Si2CN4 (No. 41), under biaxial strain of -4.5% in the (010) plane, other dimensions fixed by GLLB-SC -> electron effective mass 0.83 electron masses
LiZn2AlO4 (No. 121) by RPA@r²SCAN (remark: doubtful: it includes the strain energy of another functional's geometry) -> formation energy -2.4 eV per atom
BeHg6Te7 (No. 146) by r2SCAN -> volume 33 Å³ per atom
TaCu5Al4 (No. 123), lattice fixed to that of TaCo5Al4 by r2SCAN -> calculated band gap 0.0 eV
ErZrBi (No. 129), under 4.5 GPa by HSE06 -> magnetic moment 0.8 μB per atom
Hg3ZnSTe3 (No. 160), under +5.4% shear between [11-20] and [0001] by evGW@r²SCAN (remark: doubtful: the cell may not be fully relaxed) -> calculated band gap 0.4 eV
delta-AuSn (No. 194) by PBEsol -> formation energy -0.2 eV per atom; vs measured: formation enthalpy -30.45 kJ/mol (Δ, 273 K)
TiMn2Fe5 (I4/mmm), -1.5% biaxial strain in the (001) plane by PBEsol (remark: doubtful: it relaxed to a cell whose proportions differ from the given one's by over 8%) -> calculated band gap 0.0 eV